Computed values

At the r²SCAN level, iron on a rhodium site at an antiphase domain boundary lying on (110) in cubic RhAl (Pm3̄m) (fault vector 1/2[11̄1], slid laterally off the ideal configuration) shows a magnetic moment of Fe (on the site nearest the fault plane) of 2.50 μB and a magnetic moment of Fe (far from the fault) of 0.75 μB. At the optB86b-vdW on r2SCAN geometries level, Fe on Re's site in Re (P63/mmc) shows a magnetic moment of Fe of 0 μB.